First-principles data

crystal; case; method; remark; A_iso(⁶⁹Ga) [MHz]; ⁶⁹Ga anisotropic hyperfine parameter b (A∥ = a + 2b) [MHz]
hexagonal GaN; F–Mn complex (FN–MnGa), charge +1, spin 5/2, about Cs symmetry, nucleus: Ga with 4 N at 1.90 to 1.97 Å, 3.2 Å from the atom with the most spin, mean of 2 alike; DD-PBE0 on HSE06 geometries; the isotropic part lacks core polarization; 11.7; 0.74